First-principles data

RPBE//rev-vdW-DF2 predicts that the reaction Ti(N(CH3)2)3(Cp)* → Ti(N(CH3)2)3* + (Cp)* on Si-terminated C49-TiSi2(021) (axes a < c < b) (remark: only an estimate, as no saddle converged) has a TS energy vs. gas-phase reactant of 1.72 eV.